Simulation summary

formula & space group & theory & remark & energy of mixing from Cs3KS2 and Cs3NaS2 in the P-4m2 structure [meV/atom] \\
\hline
Cs6 K1 Na1 S4 & I-42m & WC & doubtful: the cell and its end members may not have kept one structure & -1.369 \\